Computed values

pristine TiN(100), reaction [C6H6N]* + GaCl3 → Cl* + [C6H6N]GaCl2 at a full inhibitor layer of aniline (bound by aniline → C6H6N* + ½ H2; 4.5 per nm²), 1.78 nm² cell, gas at 10 Pa | transition-state theory on optB88-vdW//r²SCAN+rVV10 (remark: not checked against measurements; an unconfirmed saddle; its electronic state is in doubt; with estimated vibrations) | log10 of the net turnover frequency in s⁻¹ at 150 °C, neglecting competing reactions -8.9 | log10 of the net turnover frequency in s⁻¹ at 250 °C, neglecting competing reactions -7.3 | log10 of the net turnover frequency in s⁻¹ at 350 °C, neglecting competing reactions -6.2
a-HfO$_2$ (6.7 OH/nm²), reaction O-H* + Y(MeCp)3 → O-Y(MeCp)2* + MeCpH (Y(MeCp)3 = tris(methylcyclopentadienyl)yttrium) at a full inhibitor layer of butanethiol (bound by BuSH + OH* → C4H9S* + H2O; 3.3 per nm²), 1.19 nm² cell, gas at 10 Pa | transition-state theory on optB88-vdW//r²SCAN+rVV10 (remark: not checked against measurements; a spectator ligand has slipped on or left its metal; a surface atom is drawn up, over an unknown barrier; an unconfirmed saddle; crowded by its periodic images; one patch of a glass that a learned potential made; the separated products may be too high; with estimated vibrations) | log10 of the net turnover frequency in s⁻¹ at 150 °C, neglecting competing reactions -12.1 | log10 of the net turnover frequency in s⁻¹ at 250 °C, neglecting competing reactions -10.3 | log10 of the net turnover frequency in s⁻¹ at 350 °C, neglecting competing reactions -9.2
methylated amorphous SiO2 (a model of SiOCH), with 2.8 Si-CH3 and 1.4 OH per nm², bis(1-dimethylamino-2-propoxo)nickel adsorbed on a full inhibitor layer of (dimethylamino)trimethylsilane (bound by SiMe3(NMe2) + H* → SiC3H9* + C2H7N; 0.7 per nm²), 1.45 nm² cell, gas at 10 Pa | transition-state theory on optB88-vdW//r²SCAN+rVV10 (remark: not checked against measurements; one patch of a glass that a learned potential made; the slab may have a lower form; with estimated vibrations) | log10 θ$_{mol}$,eq (fractional, non-reactive) at 250 °C -4.4
clean (110) surface of tungsten, HfCl4 adsorbed on a full inhibitor layer of CF3C2H4SH (bound by CF3C2H4SH → C3H4SF3* + ½ H2; 6.1 per nm²), less one molecule per cell,, 1.48 nm² cell, gas at 10 Pa | transition-state theory on rev-vdW-DF2//r²SCAN+rVV10 (remark: not checked against measurements; the reference layer relaxed to a lower form; with estimated vibrations) | log10 θ$_{mol}$,eq (fractional, non-reactive) at 250 °C -10.6
0.25 ML O(hcp)/Ru(0001) in the (2×2) phase, bis(ethylcyclopentadienyl)ruthenium adsorbed on a full inhibitor layer of (dimethylamino)trimethylsilane (bound by SiMe3(NMe2) → SiC3H9* + C2H6N*; 1.1 per nm²), less one molecule per cell,, 1.76 nm² cell | r²SCAN+rVV10 | shortest carbon–ruthenium distance, from the molecule to the surface 2.42 Å | height of the precursor's Ru relative to the undisturbed layer's topmost non-H atom 0.7 Å | net QTAIM (Bader) charge of the adsorbed species 0.08 e
amorphous Al$_2$O$_3$ at 7.2 OH·nm⁻² bearing the O-Ru(C$_6$H$_6$)(chd·H)* species left when Ru(C$_6$H$_6$)(chd) reacts with O-H* and the H goes onto the chd ring, reaction Ru(C6H6)(chd·H)* + H2 → RuH(C6H6)* + chd·H2, 1.11 nm² cell | optB88-vdW//r²SCAN+rVV10 (remark: not checked against measurements; one patch of a glass that a learned potential made; the slab has a lower form) | reaction energy from the separated reactants to the adsorbed products 0.44 eV | energy of the separated products relative to the separated reactants 1.52 eV | product desorption energy 1.08 eV
bare Cu(100), reaction Hf(NMe2)4 → Hf(NMe2)3* + NMe2* (Hf(NMe2)4 = tetrakis(dimethylamido)hafnium) at a full inhibitor layer of aniline (bound by aniline → C6H6N* + ½ H2; 3.9 per nm²), 1.01 nm² cell, gas at 10 Pa | transition-state theory on r²SCAN+rVV10 (remark: not checked against measurements; a higher saddle may lie on the way; a lower path may exist; an unconfirmed saddle; the inhibitors move aside, over an unknown barrier; the product can fall back, so it assumes a further step that takes 1 s; with estimated vibrations) | log10 of the net turnover frequency in s⁻¹ at 150 °C, neglecting competing reactions -31.2 | log10 of the net turnover frequency in s⁻¹ at 250 °C, neglecting competing reactions -28.7 | log10 of the net turnover frequency in s⁻¹ at 350 °C, neglecting competing reactions -27.1
a-Si$_3$N$_4$ surface bearing 4.3 NH$_2$ groups and 4.3 NH groups per nm², H2O adsorbed on a full inhibitor layer of octylphosphonic acid (bound by OctPO3H2 + NH2* → PC8H18O3* + NH3; 4.3 per nm²), 1.16 nm² cell | r²SCAN+rVV10 (remark: one patch of a glass that a learned potential made; the slab has a lower form) | dipole moment change per cell upon adsorption (positive end outward = positive) 0.18 e Å | zero-point correction to the adsorption energy, ΔE$_{ZPE}$ 0.11 eV | adsorption entropy from harmonic vibrational frequencies at 250 °C and 1 bar -156 J/(mol K)
dimerized Si(100)-(2×1) slab bearing one NH$_2$ per dimer along one side of the row and one H per dimer along the other, reaction N-H* + MoO2Cl2 → N-MoO2Cl* + HCl, 1.18 nm² cell, gas at 10 Pa | transition-state theory on r²SCAN+rVV10 (remark: not checked against measurements; the adsorbed by-product has given its proton to another atom) | E$_A$ (Arrhenius) for volatile product desorption at 250 °C 0.77 eV | log10 of the pre-exponential factor for product desorption in s⁻¹ at 250 °C 16.6 | log10 of the rate coefficient for desorption of the gaseous product in s⁻¹ at 250 °C 9.1
amorphous MoO$_3$ with 4.1 OH/nm² (native-oxide model for Mo) after O-H* + MoO$_2$Br$_2$ → O-MoO$_2$Br* + HBr, reaction MoO2Br* + H2 → (MoO2Br·H2)* (with its H-H bond parted), 1.46 nm² cell, gas at 10 Pa | transition-state theory on HSE06-D3(BJ)//r²SCAN+rVV10 (remark: not checked against measurements; a structure isn't fully relaxed; one patch of a glass that a learned potential made; the path was followed in a higher electronic state; the precursor's own reaction is doubtful; with estimated vibrations) | lg(k/s⁻¹) for the reaction starting from the adsorbed state, 250 °C -7.6